First-principles data

We ran r2SCAN molecular dynamics on the recoil ejection of SiF from the surface of F-modified (100) Si (2×1 reconstruction, starting termination of 1 OH + 1 H per dimer, OH on one side of the row only, 3.4 F-for-OH substitutions per nm²) (single trajectory, recoil energy 8.666 eV, whole SiF group kicked along the outward surface normal, 3 Si–Si bonds to the surface, group's Si atom 1.51 Å below the topmost atom, 1.18 nm² cell, 0 K) and found that its sphere-integrated magnetic moment on the SiF fragment after 100.3 fs is 0.00 μ_B, its sphere-integrated magnetic moment on the SiF fragment after 125.8 fs is 0.21 μ_B and its sphere-integrated magnetic moment on the SiF fragment after 155.8 fs is 0.27 μ_B.